{"compound": "Ca2MgTe3", "space_group": "P-3m1, #164", "method": "SevenNet-0 (machine-learned potential)", "arithmetic mean of the Voigt and Reuss shear moduli [GPa]": 19.91, "E_Hill [GPa]": 51.50, "stiffness matrix element C11 [GPa]": 66.85, "stiffness matrix element C12 [GPa]": 29.32, "stiffness matrix element C13 [GPa]": 29.31, "stiffness matrix element C33 [GPa]": 64.38}
{"compound": "HgIn2Te3Se", "space_group": "Cm, #8", "method": "PET-OMAD-S (machine-learned potential)", "arithmetic mean of the Voigt and Reuss shear moduli [GPa]": 15.07, "E_Hill [GPa]": 38.22, "frequency of the highest optical mode at Γ in the computed cell [cm-1]": 190.4, "enthalpy of mixing ΔH_mix from the P-42m end members HgIn2Se4 and HgIn2Te4 [meV atom⁻¹]": 4.072, "isotropic Poisson ratio (VRH)": 0.268, "longitudinal wave velocity of the polycrystalline aggregate [km/s]": 2.732}